Calculated properties

V6Mo3MnCr2 (Cmmm), +2.4% uniaxial strain along [010]; r2SCAN meta-GGA; lowest q = 0 optical phonon frequency ν_opt (minus sign if imaginary): 146.0 1/cm
Cu2HfBr6 (R-3, rhombohedral); r2SCAN meta-GGA; unit cell dimension a: 6.758 angstrom; cell parameter along the c axis: 19.13 angstrom; mass per unit volume: 5.169 g cm⁻³; mean nearest-neighbor separation: 2.390 angstrom; average bond length from Cu to its 3 closest atoms: 2.361 angstrom
ScTiIr (P-62m, hexagonal); OFR2; density of states within about 0.2 eV of the Fermi energy: 1.185 states/eV per atom
Cd2SeS (P3m1), 2 + 2 superlattice; r2SCAN+rVV10; calculated band gap: 1.1 eV
Ga2AlAsSb2 (I-4m2, tetragonal); PET-OMat-S (machine-learned potential); elastic constant C44: 11.92 GPa; VRH Poisson's ratio: 0.378; longitudinal wave velocity of the polycrystalline aggregate: 3.564 km/s; S-wave velocity of the polycrystalline material: 1.576 km/s; Debye temperature Θ_D from the average sound velocity: 188.1 K
LaPtSiN (P4/nmm, tetragonal); HSE06 hybrid DFT; average volume per atom: 17 A^3/atom
SrPdFeGe2 (F222); HSE06 hybrid DFT (remark: doubtful: the cell isn't fully relaxed); magnetic moment per atom: 0.6 μ_B/atom
YRuO3 (Pnma, orthorhombic), +1.6% equibiaxial strain in (010); DFT (PBEsol); magnetic moment per atom: 0.2 μ_B/atom
Sr2Cu2InSi (P4mm, tetragonal), cell parameters taken from Sr2Ir2InSi; HSE06 hybrid DFT; density of states within about 0.2 eV of the Fermi energy: 0.406 states/eV per atom
Hg6STe5 (C222, orthorhombic); PET-OMAD-S (machine-learned potential); E_form: -0.1 eV per atom
Ag2Pt5Cu (I4/mmm, tetragonal); EAM (force field); VRH shear modulus G: 69.87 GPa; Hill Young's modulus E_H: 191.3 GPa; elastic constant C11: 350.9 GPa; elastic constant C12: 165.2 GPa; elastic constant C13: 213.7 GPa; elastic constant C33: 301.6 GPa
InGa4P2Sb3 (R3m, rhombohedral), cell parameters taken from InGa4P2As3; r2SCAN meta-GGA (remark: without LO-TO splitting); highest phonon wavenumber at q = 0 (without LO–TO splitting): 416 1/cm
LaCoSb2 (P4/nmm); HSE06 hybrid DFT; magnetic moment per atom: 0.5 μ_B/atom
Ba2PbSrO4 (P4/mmm, tetragonal); SevenNet-l3i5 (machine-learned potential) (remark: doubtful: the cell and its end members may not have kept one structure); enthalpy of mixing ΔH_mix from the Pm-3m end members Ba3SrO4 and Pb3SrO4: 4.192 meV per atom
YP5 (yttrium pentaphosphide) (P21/m, monoclinic), -1.6% uniaxial deformation along [010]; MACE-MPA-0 (machine-learned potential) (remark: without LO-TO splitting); highest phonon wavenumber at q = 0 (without LO–TO splitting): 372 1/cm
Hf2WC3 (P-3m1, trigonal); r2SCAN meta-GGA; mass per unit volume: 13.70 g cm⁻³; mean nearest-neighbor separation: 2.254 angstrom; unit cell dimension a: 3.209 angstrom; cell parameter along the c axis: 7.840 angstrom; ⟨d_NN⟩ (W site, 6-fold coordination): 2.215 angstrom
MgCN2 (magnesium carbodiimide) (R-3m, rhombohedral), -2.4% uniaxial deformation along [11-20]; PET-MAD-S 1.6 (machine-learned potential); average volume per atom: 11 A^3/atom
SbAsO2F2 (P1, triclinic); rVV10; mass per unit volume: 4.399 g cm⁻³; mean nearest-neighbor separation: 1.897 angstrom; average bond length from As to its 3 closest atoms: 1.837 angstrom; average bond length from Sb to its 3 closest atoms: 2.041 angstrom
HfSb2 (hafnium diantimonide) (P4/nmm, tetragonal), under +4.5% shear between [110] and [001]; r2SCAN meta-GGA; lowest q = 0 optical phonon frequency ν_opt (minus sign if imaginary): 58.13 1/cm
ordered Sn0.375Si0.125Ge0.5 (Cm, monoclinic); vdW-DF3-opt2; density of states within about 0.2 eV of the Fermi energy: 0.103 states/eV per atom
SnO2 (stannic oxide) (Pnma, orthorhombic), cell parameters taken from PbO2; r2SCAN meta-GGA; lowest q = 0 optical phonon frequency ν_opt (minus sign if imaginary): -58.20 1/cm
RuAlO4 (P21/c, monoclinic); HSE06 hybrid DFT (remark: doubtful); calculated band gap: 0.8 eV
Sn3C2Si3 (P3m1); HSE06 hybrid DFT; density of states within about 0.2 eV of the Fermi energy: 0.274 states/eV per atom
Sc2SbTe (P-6m2, hexagonal); DFT (PBEsol); average volume per atom: 25 A^3/atom